| compound | symmetry | system | experimental value | method | magnetization M [Bohr magnetons per atom] |
|---|---|---|---|---|---|
| Al7 Co2 Cu3 Ru2 | #99 | - | - | DFT-LDA | 0.0 |
| C1 Cr1 N1 Nb1 | #160 | - | - | revTPSS | 0.5 |
| B4 Co1 Fe3 | #20 | - | - | GGA-PBE | 0.5 |
| Ag1 Mn3 Ni2 P3 | #38 | +1.6% (001) biaxial strain | - | GGA-PBEsol | 0.8 |
| CuCo3 | Cmmm | - | - | RPBE | 1.3 |
| Ag1 F4 Ni1 | #65 | - | - | DFT-LDA | 0.2 |
| Fe6 O12 W1 | #1 | - | - | PBE+U | 0.0 |
| Fe1 Ni1 Pt2 | #65 | - | - | DFT-LDA | 0.0 |
| Al1 Ce1 Sn1 | #109 | - | - | vdW-DF-cx | 0.3 |
| Cu2CoMnO4 | I-4m2 | +0.5% biaxial strain in the (001) plane | - | GGA-PBEsol | 0.6 |
| magnetite (Fe3O4) | Fd-3m | at 2 GPa | Fe3O4 (inverse spinel, Fd-3m) at ambient pressure: saturation moment per atom 0.586 μB (low temperature) | GGA-PBE | 0.6 |
| Co1 Cu3 | #67 | - | - | GGA-PBE | 0.4 |
| As1 Cl1 Fe1 Zn1 | #8 | +2.4% (001) biaxial strain | - | PBE+D3(BJ) | 0.0 |
| B2 CoFe | - | - | saturation moment per atom 2.35 μB (CsCl type (B2), atomically ordered) | r²SCAN | 2.4 |
| Ba2Fe2OS2F2 | I4/mmm | - | - | vdW-DF-C09 | 0.8 |
| Ni | Fm-3m | - | saturation moment per atom 0.606 μB (at absolute zero) | GGA-PBE | 0.6 |